| formula | space group | functional | atomic volume [Å³ per atom] |
|---|---|---|---|
| tetragonal OsCoSbO6 | P42nm, no. 102 | r²SCAN | 11 |
| monoclinic Cr4Cu2TeSe5Cl2 | P21, no. 4 | r²SCAN | 21 |